{"compound": "hydrogen diffusion from below toward the Ir(111) surface", "system": "1.7 × 10¹⁴ H atoms/cm², from the preferred site 2.15–4.3 Å deep to the preferred subsurface site in the top 2.15 Å, tunneling not included", "method": "r²SCAN+rVV10 + harmonic transition-state theory on rescaled rev-vdW-DF2 geometries and vibrations", "log₁₀[k(200 °C)/s⁻¹]": 6.8, "log₁₀[k(300 °C)/s⁻¹]": 7.8, "log₁₀[k(400 °C)/s⁻¹]": 8.6}